{"formula": "hydroxylated m-HfO2(-111) with 2.3 terminal and 2.3 bridging OH groups per nm²", "case": "reaction O-Ta(NMe2)4* + H2O → O-Ta(NMe2)3(OH)* + HNMe2 (co-reactant's ligand exchange; following O-H* + Ta(NMe2)5 → O-Ta(NMe2)4* + HNMe2; the grafted Ta is bonded to one O and one OH of the surface), A = 1.31 nm² per surface cell", "xc": "RPBE//r2SCAN+rVV10", "remark": "r2SCAN+rVV10 missed its lab check on barriers; a barrierless path may exist; the barrier may be largely the molecule's release from another site", "activation barrier (from the adsorbed state) [eV]": 1.67, "transition-state energy (relative to the separated reactants) [eV]": 1.37, "reverse barrier (from the adsorbed products) [eV]": 0.68}
{"formula": "Ge(110) with one F on each top Ge atom", "case": "etch step (*Ge)GeF3 + H(g) → *Ge• + GeHF3(g) (H• breaking the last Ge-Ge back bond; once the site has reacted with 2 F2), surface area of 1.36 nm² per cell", "xc": "RPBE//r2SCAN+rVV10", "remark": "r2SCAN+rVV10 missed its lab check on barriers; a barrierless path may exist; semilocal DFT tends to lower or remove radicals' barriers", "activation barrier (from the adsorbed state) [eV]": 0.48, "transition-state energy (relative to the separated reactants) [eV]": 0.52}
{"formula": "InAs(110) clean surface", "case": "reaction H2 → H* + H* (dissociative adsorption), A = 1.57 nm² per surface cell", "xc": "rev-vdW-DF2//r2SCAN+rVV10", "remark": "r2SCAN+rVV10 missed its lab check on barriers", "activation barrier (from the adsorbed state) [eV]": 1.50, "transition-state energy (relative to the separated reactants) [eV]": 1.45, "reverse barrier [eV]": 0.91, "overall barrier (largest rise from any state to a later one) [eV]": 1.50}
{"formula": "Nb2O5 in the amorphous state", "case": "reaction Nb-O + NH3 → Nb-NH2 + H-O of one molecule with one Nb-O bond, single site chosen for a low-energy product: bond length 1.86 Å, Nb under attack with 5 O neighbors, departing O with 2 Nb neighbors and a bond angle of 110°", "xc": "r2SCAN on r2SCAN+rVV10 geometries", "remark": "barely checked against measurements; a learned potential made the glass; other bonds change too; probably about 0.2 eV too low, to judge by coupled cluster on molecules; the search is unsure in glasses with a metal; the attacked bond doesn't fully break", "activation barrier (from the molecule's lowest state beside the bond) [eV]": 1.11}
{"formula": "amorphous SiO2 slab carrying 4.1 F atoms per nm² of surface", "case": "etch step (*O)3SiF + CF2(g) → (*O)2SiF-CF2-*O (CF2 inserting into the Si-O back bond), r(Si–F) 1.56 Å, r(Si–O) 1.61, 1.62 and 1.64 Å in the initial state, scission of the 1.62 Å bond, 1.45 nm² cell", "xc": "HSE06-D3(BJ)//r2SCAN+rVV10 with a CCSD(T) cluster correction", "remark": "r2SCAN+rVV10 missed its lab check on barriers; one patch of a glass that a learned potential made; one site of one small amorphous model; the surface is metastable, as it has a lower form", "activation barrier (from the adsorbed state) [eV]": 0.99, "transition-state energy (relative to the separated reactants) [eV]": 0.73, "reverse barrier [eV]": 1.82, "overall barrier (largest rise from any state to a later one) [eV]": 0.99}
{"formula": "otherwise H-covered 4H-SiC(11-20)", "case": "reaction SiH3CH3(g) → SiH2CH3* + H* (dissociative adsorption; SiH2CH3 goes to the C atom and H to the Si atom) at two bonded surface atoms (bare Si and bare C), 1.07 nm² cell", "xc": "RPBE//r2SCAN+rVV10", "remark": "r2SCAN+rVV10 missed its lab check on barriers", "activation barrier (from the adsorbed state) [eV]": 0.26, "transition-state energy (relative to the separated reactants) [eV]": 0.37, "reverse barrier [eV]": 2.02, "overall barrier (largest rise from any state to a later one) [eV]": 0.37}
{"formula": "β-Si3N4(0001) with a mixed termination of 6.0 NH and 6.0 Cl per nm²", "case": "etch step (*N)2(*NH)SiCl + HCl(g) + H2O(g) → (*N)2SiCl2···*NH2 + H2O(g) (HCl adding across the Si-N back bond (to *NH), with H2O as the proton's relay), simulation cell of 1.50 nm²", "xc": "HSE06-D3(BJ)//r2SCAN+rVV10 with a ωB97M-V cluster correction", "remark": "r2SCAN+rVV10 missed its lab check on barriers; a higher saddle may lie on the way; a lower path may exist", "activation barrier (from the adsorbed state) [eV]": 2.08, "transition-state energy (relative to the separated reactants) [eV]": 1.55, "reverse barrier (from an intermediate) [eV]": 0.55, "overall barrier (largest rise from any state to a later one, desorption included) [eV]": 2.33}
{"formula": "bare tetragonal SrTiO3(001), SrO-ended", "case": "etch step PF3(g) → F (on 3 Sr and 1 Ti) + PF2 (on 1 O and 2 Sr), with the surface's Ti-O, Sr-O and Sr-O parted (PF3 breaking its P-F bond), 1.21 nm² cell", "xc": "r2SCAN+rVV10", "remark": "not checked against measurements; the path starts from an adduct; the saddle covers only a later part of the step; the saddle may be that of another motion", "activation barrier (from the start of the path) [eV]": 0.10, "transition-state energy (relative to the separated reactants) [eV]": -2.77, "overall barrier (largest rise from any state to a later one) [eV]": 0.10}